Calculations on Zn2HfTiN4 (Pmn2_1) with Boltzmann equation in the hybrid HSE06 yield an off-diagonal fraction κ_OD/κ_L at 300 K from phonon Boltzmann transport at the HSE06 level of 0.88 %, a κ_ph anisotropy ratio (max/min, 300 K, HSE06-BTE) of 1.18, a HSE06 lattice thermal conductivity along the least conductive direction at 300 K of 18.5 W/(m·K), a mean relative phonon linewidth at 300 K (BTE, HSE06) of 1.13 % and an average κ_L at 300 K (HSE06, BTE) of 19.68 W/(m·K).

With Boltzmann equation in the hybrid HSE06, we obtain for Sn2GeSi (I-42d) an off-diagonal fraction κ_OD/κ_L at 300 K from phonon Boltzmann transport at the HSE06 level of 0.37 %, a maximum-to-minimum directional phonon thermal conductivity ratio at 300 K from HSE06 of 1.1, a HSE06 lattice thermal conductivity along the least conductive direction at 300 K of 59.8 W/(m·K), a mean phonon Γ/ω (HSE06, 300 K) of 0.4 % and an average κ_L at 300 K (HSE06, BTE) of 61.89 W/(m·K).

Calculations on magnesium orthovanadate (R-3m) with Boltzmann equation in the hybrid HSE06 yield an off-diagonal fraction κ_OD/κ_L at 300 K from phonon Boltzmann transport at the HSE06 level of 7.14 %, a κ_ph anisotropy ratio (max/min, 300 K, HSE06-BTE) of 1.29, a lattice thermal conductivity along the least conductive direction at 300 K (BTE, HSE06) of 6.52 W/(m·K), a mean relative phonon linewidth at 300 K (BTE, HSE06) of 1.88 % and a HSE06 lattice thermal conductivity κ_lat at 300 K, averaged over x, y and z of 7.14 W/(m·K).

Calculations on NdCrOS2 (C2/m) with Boltzmann equation in the hybrid HSE06 yield an off-diagonal fraction κ_OD/κ_L at 300 K from phonon Boltzmann transport at the HSE06 level of 1.67 % and a mean relative phonon linewidth at 300 K (BTE, HSE06) of 0.85 %.

With Boltzmann equation in the hybrid HSE06, we obtain for TlNi3ScHf3Te8 (Pm) an off-diagonal fraction κ_OD/κ_L at 300 K from phonon Boltzmann transport at the HSE06 level of 10.43 %, a κ_ph anisotropy ratio (max/min, 300 K, HSE06-BTE) of 17.74, a lattice thermal conductivity along the least conductive direction at 300 K (BTE, HSE06) of 0.11 W/(m·K), a mean relative phonon linewidth at 300 K (BTE, HSE06) of 2.53 % and a HSE06 lattice thermal conductivity κ_lat at 300 K, averaged over x, y and z of 0.98 W/(m·K).

With Boltzmann equation in the hybrid HSE06, we obtain for Gd2S3-type yttria an off-diagonal fraction κ_OD/κ_L at 300 K from phonon Boltzmann transport at the HSE06 level of 21.65 %, a maximum-to-minimum directional phonon thermal conductivity ratio at 300 K from HSE06 of 2.6, a HSE06 lattice thermal conductivity along the least conductive direction at 300 K of 1.62 W/(m·K), a mean phonon Γ/ω (HSE06, 300 K) of 4.9 % and an average κ_L at 300 K (HSE06, BTE) of 2.91 W/(m·K). In the lab, Y2O3 (Ia-3) shows a thermal conductivity of 13.4 W/(m K) (single crystal, undoped).

Calculations on Mg4V2O9 (P-3c1) with Boltzmann equation in the hybrid HSE06 yield an off-diagonal fraction κ_OD/κ_L at 300 K from phonon Boltzmann transport at the HSE06 level of 19.05 %, a κ_ph anisotropy ratio (max/min, 300 K, HSE06-BTE) of 1.19, a HSE06 lattice thermal conductivity along the least conductive direction at 300 K of 4.60 W/(m·K), a mean relative phonon linewidth at 300 K (BTE, HSE06) of 2.88 % and an average κ_L at 300 K (HSE06, BTE) of 4.85 W/(m·K).

With Boltzmann equation in the hybrid HSE06, we obtain for Cs2RbGaOS2 (P21/c) an off-diagonal fraction κ_OD/κ_L at 300 K from phonon Boltzmann transport at the HSE06 level of 44.90 %, a κ_ph anisotropy ratio (max/min, 300 K, HSE06-BTE) of 1.28, a lattice thermal conductivity along the least conductive direction at 300 K (BTE, HSE06) of 0.27 W/(m·K), a mean relative phonon linewidth at 300 K (BTE, HSE06) of 7.08 % and a HSE06 lattice thermal conductivity κ_lat at 300 K, averaged over x, y and z of 0.31 W/(m·K).

With Boltzmann equation in the hybrid HSE06, we obtain for Ra2SiO4 (C2/m) an off-diagonal fraction κ_OD/κ_L at 300 K from phonon Boltzmann transport at the HSE06 level of 15.70 %, a κ_ph anisotropy ratio (max/min, 300 K, HSE06-BTE) of 1.51, a lattice thermal conductivity along the least conductive direction at 300 K (BTE, HSE06) of 1.04 W/(m·K), a mean relative phonon linewidth at 300 K (BTE, HSE06) of 3.57 % and a HSE06 lattice thermal conductivity κ_lat at 300 K, averaged over x, y and z of 1.32 W/(m·K).

With Boltzmann equation in the hybrid HSE06, we obtain for kappa-aluminum oxide an off-diagonal fraction κ_OD/κ_L at 300 K from phonon Boltzmann transport at the HSE06 level of 13.48 %, a κ_ph anisotropy ratio (max/min, 300 K, HSE06-BTE) of 1.45, a lattice thermal conductivity along the least conductive direction at 300 K (BTE, HSE06) of 7.02 W/(m·K), a mean relative phonon linewidth at 300 K (BTE, HSE06) of 1.21 %, an average κ_L at 300 K (HSE06, BTE) of 8.35 W/(m·K) and an average lattice thermal conductivity at 300 K for a grain size of 20 nm (HSE06) of 4.3 W/(m·K). Experimentally, Al2O3 (α, R-3c) has a thermal conductivity of 36 W/(m K) (298 K, dense).

Calculations on Ba2MgTeO6 (Fm-3m) with Boltzmann equation in the hybrid HSE06 yield an off-diagonal fraction κ_OD/κ_L at 300 K from phonon Boltzmann transport at the HSE06 level of 3.59 %, a κ_ph anisotropy ratio (max/min, 300 K, HSE06-BTE) of 1.00, a lattice thermal conductivity along the least conductive direction at 300 K (BTE, HSE06) of 6.67 W/(m·K), a mean relative phonon linewidth at 300 K (BTE, HSE06) of 1.78 % and a HSE06 lattice thermal conductivity κ_lat at 300 K, averaged over x, y and z of 6.67 W/(m·K).

With Boltzmann equation in the hybrid HSE06, we obtain for CaMg2(PO4)2 (P-3) an off-diagonal fraction κ_OD/κ_L at 300 K from phonon Boltzmann transport at the HSE06 level of 11.41 %, a κ_ph anisotropy ratio (max/min, 300 K, HSE06-BTE) of 1.14, a lattice thermal conductivity along the least conductive direction at 300 K (BTE, HSE06) of 2.96 W/(m·K), a mean relative phonon linewidth at 300 K (BTE, HSE06) of 2.57 % and a HSE06 lattice thermal conductivity κ_lat at 300 K, averaged over x, y and z of 3.2 W/(m·K).

Calculations on AuSbS2 (P21/c) with Boltzmann equation in the hybrid HSE06 (remark: relaxed again to an a axis 7% longer than its try's) yield an off-diagonal fraction κ_OD/κ_L at 300 K from phonon Boltzmann transport at the HSE06 level of 14.00 %, a κ_ph anisotropy ratio (max/min, 300 K, HSE06-BTE) of 2.35, a lattice thermal conductivity along the least conductive direction at 300 K (BTE, HSE06) of 0.47 W/(m·K), a mean relative phonon linewidth at 300 K (BTE, HSE06) of 2.80 % and a HSE06 lattice thermal conductivity κ_lat at 300 K, averaged over x, y and z of 0.70 W/(m·K).

Calculations on HfSnO4 (P2/c) with Boltzmann equation in the hybrid HSE06 yield an off-diagonal fraction κ_OD/κ_L at 300 K from phonon Boltzmann transport at the HSE06 level of 1.91 %, a κ_ph anisotropy ratio (max/min, 300 K, HSE06-BTE) of 1.49, a lattice thermal conductivity along the least conductive direction at 300 K (BTE, HSE06) of 12.93 W/(m·K), a mean relative phonon linewidth at 300 K (BTE, HSE06) of 1.09 % and a HSE06 lattice thermal conductivity κ_lat at 300 K, averaged over x, y and z of 16.4 W/(m·K).

With Boltzmann equation in the hybrid HSE06, we obtain for SrSc2O4 (Cmcm) an off-diagonal fraction κ_OD/κ_L at 300 K from phonon Boltzmann transport at the HSE06 level of 5.42 %, a κ_ph anisotropy ratio (max/min, 300 K, HSE06-BTE) of 1.61, a lattice thermal conductivity along the least conductive direction at 300 K (BTE, HSE06) of 6.65 W/(m·K), a mean phonon Γ/ω (HSE06, 300 K) of 2.1 % and an average κ_L at 300 K (HSE06, BTE) of 8.29 W/(m·K).

With Boltzmann equation in the hybrid HSE06, we obtain for Cu2MgO4 (I41/amd) an off-diagonal fraction κ_OD/κ_L at 300 K from phonon Boltzmann transport at the HSE06 level of 2.22 %, a κ_ph anisotropy ratio (max/min, 300 K, HSE06-BTE) of 7.28, a lattice thermal conductivity along the least conductive direction at 300 K (BTE, HSE06) of 6.53 W/(m·K), a mean relative phonon linewidth at 300 K (BTE, HSE06) of 0.86 % and a HSE06 lattice thermal conductivity κ_lat at 300 K, averaged over x, y and z of 33.9 W/(m·K).

Calculations on YSc2N3 (P-3m1) with Boltzmann equation in the hybrid HSE06 yield an off-diagonal fraction κ_OD/κ_L at 300 K from phonon Boltzmann transport at the HSE06 level of 2.70 %, a κ_ph anisotropy ratio (max/min, 300 K, HSE06-BTE) of 1.11, a lattice thermal conductivity along the least conductive direction at 300 K (BTE, HSE06) of 15.06 W/(m·K), a mean relative phonon linewidth at 300 K (BTE, HSE06) of 1.68 % and a HSE06 lattice thermal conductivity κ_lat at 300 K, averaged over x, y and z of 16.2 W/(m·K).

Calculations on Cs6ZnTl6Ge6 (R-3m) with Boltzmann equation in the hybrid HSE06 yield an off-diagonal fraction κ_OD/κ_L at 300 K from phonon Boltzmann transport at the HSE06 level of 43.76 %, a κ_ph anisotropy ratio (max/min, 300 K, HSE06-BTE) of 1.46, a lattice thermal conductivity along the least conductive direction at 300 K (BTE, HSE06) of 0.14 W/(m·K), a mean relative phonon linewidth at 300 K (BTE, HSE06) of 7.78 % and a HSE06 lattice thermal conductivity κ_lat at 300 K, averaged over x, y and z of 0.18 W/(m·K).

With Boltzmann equation in the hybrid HSE06, we obtain for C5A3 (pentacalcium trialuminate) an off-diagonal fraction κ_OD/κ_L at 300 K from phonon Boltzmann transport at the HSE06 level of 32.00 % and a mean relative phonon linewidth at 300 K (BTE, HSE06) of 2.40 %.

With Boltzmann equation in the hybrid HSE06, we obtain for Ga4SnO8 (C2/m) an off-diagonal fraction κ_OD/κ_L at 300 K from phonon Boltzmann transport at the HSE06 level of 2.73 %, a maximum-to-minimum directional phonon thermal conductivity ratio at 300 K from HSE06 of 2.4, a HSE06 lattice thermal conductivity along the least conductive direction at 300 K of 8.25 W/(m·K), a mean phonon Γ/ω (HSE06, 300 K) of 1.4 % and an average κ_L at 300 K (HSE06, BTE) of 13.14 W/(m·K).

With Boltzmann equation in the hybrid HSE06, we obtain for aluminium vanadate (P-1) an off-diagonal fraction κ_OD/κ_L at 300 K from phonon Boltzmann transport at the HSE06 level of 7.74 %, a κ_ph anisotropy ratio (max/min, 300 K, HSE06-BTE) of 1.36, a HSE06 lattice thermal conductivity along the least conductive direction at 300 K of 7.10 W/(m·K), a mean relative phonon linewidth at 300 K (BTE, HSE06) of 1.26 % and an average κ_L at 300 K (HSE06, BTE) of 8.44 W/(m·K).

Calculations on FeCrO3 (R-3) with Boltzmann equation in the hybrid HSE06 yield an off-diagonal fraction κ_OD/κ_L at 300 K from phonon Boltzmann transport at the HSE06 level of 2.16 % and a mean relative phonon linewidth at 300 K (BTE, HSE06) of 1.31 %.

With Boltzmann equation in the hybrid HSE06, we obtain for boron subarsenide (B6As) an off-diagonal fraction κ_OD/κ_L at 300 K from phonon Boltzmann transport at the HSE06 level of 0.12 %, a κ_ph anisotropy ratio (max/min, 300 K, HSE06-BTE) of 1.23, a lattice thermal conductivity along the least conductive direction at 300 K (BTE, HSE06) of 132.71 W/(m·K), a mean relative phonon linewidth at 300 K (BTE, HSE06) of 0.17 %, an average κ_L at 300 K (HSE06, BTE) of 153.25 W/(m·K) and an average lattice thermal conductivity at 300 K for a grain size of 20 nm (HSE06) of 12.3 W/(m·K). When B6As (R-3m) is measured, the thermal conductivity is 1.2 W/(cm K) (rhombohedral).

Calculations on Sm2GeO5 (Pnma) with Boltzmann equation in the hybrid HSE06 yield an off-diagonal fraction κ_OD/κ_L at 300 K from phonon Boltzmann transport at the HSE06 level of 8.97 %, a κ_ph anisotropy ratio (max/min, 300 K, HSE06-BTE) of 1.91, a lattice thermal conductivity along the least conductive direction at 300 K (BTE, HSE06) of 3.78 W/(m·K), a mean phonon Γ/ω (HSE06, 300 K) of 3.0 % and a HSE06 lattice thermal conductivity κ_lat at 300 K, averaged over x, y and z of 5.23 W/(m·K).